| formula | symmetry | functional | K0 [GPa] |
|---|---|---|---|
| Y₄N₂O₃ | C2/m | MACE-MPA-0 (machine-learned potential) | 109 |
| HfTe | P6̄m2 | PET-OMAD-S (machine-learned potential) | 114 |
| MgTe | F4̄3m | AFQMC | 40 |
| YGe₂NbO₈ | I4̄m2 | DFT-PBEsol | 192 |